Calculated properties

N12-SX gives Au incorporated on the Co sublattice in CaCoSi (P4/nmm, No. 129) (site fraction 1/8) a density of states within about 0.4 eV of the Fermi level of 0.312 states/eV per atom.

DFT-r2SCAN predicts that ordered AlAs0.25P0.75 (Pm-3m, No. 221) (remark: doubtful) has a density of states within about 0.4 eV of the Fermi level of 0.321 states/eV per atom.

rMS-RPBEl gives Au incorporated on the Ir sublattice in ZrTaIr2 (P4/mmm, No. 123) (site fraction 1/16) a density of states within about 0.4 eV of the Fermi level of 0.725 states/eV per atom.

MS-PBEl gives Mg4In3Ga2 (C2/m) a density of states within about 0.4 eV of the Fermi level of 0.371 states/eV per atom.

DFT-PBEsol gives Ag incorporated on the Cu sublattice (next to 10 Cu and 2 Ti) in TiCu8 (I4/mmm, No. 139) (site fraction 1/24) a density of states within about 0.4 eV of the Fermi level of 0.649 states/eV per atom.

DFT-PBEsol predicts that a neutral Ar interstitial in Hf6PdGa2 (P-62m) (27-atom cell) has a density of states within about 0.4 eV of the Fermi level of 0.767 states/eV per atom.

HSE12s gives Ba2RhAgN (P4/mmm) a density of states within about 0.4 eV of the Fermi level of 0.363 states/eV per atom.

DFT (LDA) predicts that a neutral Ag vacancy (site 4 of 4) in Ag4Al3 (P1) (28-atom cell) has a density of states within about 0.4 eV of the Fermi level of 0.317 states/eV per atom.

SOGGA gives a neutral vacancy on the Sn sublattice in a sheet of NbSn2S6 (simulation box of 36 atoms) a density of states within about 0.4 eV of the Fermi level of 0.497 states/eV per atom.

DFT-HSE06 predicts that Ca2ZnGa6 (C2/m, No. 12) has a density of states within about 0.4 eV of the Fermi level of 0.277 states/eV per atom.

DFT-r2SCAN predicts that a neutral vacancy on the Sn sublattice (site 4 of 4) in ordered Sn0.25Ge0.6875Si0.0625 (P3m1, No. 156) (simulation box of 48 atoms) (remark: doubtful: a label or description may not fit the structure that was computed) has a density of states within about 0.4 eV of the Fermi level of 0.142 states/eV per atom.

r2SCAN-L gives CaNi4Sn2 (I4/mcm, No. 140) a density of states within about 0.4 eV of the Fermi level of 0.685 states/eV per atom.

DFT-HSE06 predicts that C incorporated on the N sublattice (site 3 of 3) in Hf5NbN6 (P-6m2, No. 187) (site fraction 1/24) has a density of states within about 0.4 eV of the Fermi level of 0.210 states/eV per atom.

mTASK predicts that a neutral Hf-on-In antisite in HfNbIn (I4mm, No. 107) (simulation box of 27 atoms) has a density of states within about 0.4 eV of the Fermi level of 0.764 states/eV per atom.

r2SCAN+rVV10 gives UCrC2 (Pnma, No. 62) a density of states within about 0.4 eV of the Fermi level of 0.927 states/eV per atom.

DFT-PBEsol gives W incorporated on the Ti sublattice (site 2 of 2) in Ti3NTe (Cmcm, No. 63) (site fraction 1/18) a density of states within about 0.4 eV of the Fermi level of 0.670 states/eV per atom.

DFT-PBEsol predicts that Ta5VSi2 (P-4m2, No. 115) has a density of states within about 0.4 eV of the Fermi level of 1.004 states/eV per atom, a shear modulus (Hill average) of 81.39 GPa, a Young's modulus (Hill average) of 216.1 GPa, a highest zone-centre vibration of the computed cell of 295.9 cm⁻¹, a Poisson's ratio (Hill average) of 0.327 and a longitudinal speed of sound in a polycrystal of 4.876 km/s.

DFT (LDA) predicts that a neutral vacancy on the Al sublattice in AgCu2Al (P4mm, No. 99) (simulation box of 32 atoms) has a density of states within about 0.4 eV of the Fermi level of 0.283 states/eV per atom.

DFT-r2SCAN predicts that Pb substituting for Si in Mn5Si3-type Zr5Si3 (P63/mcm) (5.56% Pb) has a density of states within about 0.4 eV of the Fermi level of 0.487 states/eV per atom.

HSE06+D3(BJ) predicts that Cl incorporated on the Se sublattice in HfTaS2Se2 (P-3m1, No. 164) (site fraction 1/8) has a density of states within about 0.4 eV of the Fermi level of 0.235 states/eV per atom.

TM gives Rh6B2Sn3Bi2 (P-62m, No. 189) a density of states within about 0.4 eV of the Fermi level of 0.433 states/eV per atom.

DFT-HSE06 predicts that TiGa6 (P63/mmc, No. 194) has a density of states within about 0.4 eV of the Fermi level of 0.302 states/eV per atom.

DFT-PBEsol predicts that Ba6Ru2N6O (R-3, No. 148) has a density of states within about 0.4 eV of the Fermi level of 0.528 states/eV per atom, a spin polarisation near the Fermi level of 1.25 % and a largest spin moment on one atom of 0.462 μB.

DFT (LDA) predicts that ordered Hf1.5Zr0.5Rh (P4mm, No. 99) has a density of states within about 0.4 eV of the Fermi level of 0.820 states/eV per atom.